Formula	Symmetry	Method	Remark	Total-energy difference E − E_P21/m [meV atom⁻¹]
α-sodium hydroxide	-	r2SCAN+D4	-	0.34
orthorhombic WMo	Cmmm, no. 65	MS2	doubtful: it includes the strain energy of another functional's geometry	-0.99
monoclinic LiV2O4	P2/m, no. 10	GGA-PBEsol	doubtful: it includes the strain energy of another functional's geometry	-0.49
rhombohedral Mg3ZnO4	R-3m, no. 166	GGA-PBE	-	1.79